## Cd3ZnTe2Se2 (Cmm2)
GGA-PBE results
density ρ: 5.424 g/cm³
average nearest-neighbor distance ⟨dNN⟩: 2.636 Å
cell parameter a: 8.886 Å
lattice parameter b: 8.944 Å
lattice parameter c: 6.285 Å
average distance from Se to its 4 nearest neighbors: 2.668 Å

## Bi4Sn3GeO14 (R-3m)
GGA-PBE results
conduction-band effective mass: 0.40 m_0

## hexagonal VSe (P6_3/mmc, No. 194)
WC results
remark: not the ground state
mean density of states in a window of roughly ±0.4 eV centred on EF: 0.968 states/eV per atom
spin polarization near EF: 44.31 %
maximum spin magnetic moment on a single atom: 1.720 μB

## trigonal ZrTe2 (P-3m1, No. 164), sheet, 4-layer-thick film
DFT-LDA results
vacuum work function: 5.07 eV